{"compound": "AgNiF3", "space_group": "Cmcm", "system": "(010) face, Ag-terminated, with 2 F beneath, from the bulk band edges", "method": "r2SCAN+U", "valence band maximum below the vacuum level [eV]": 5.30}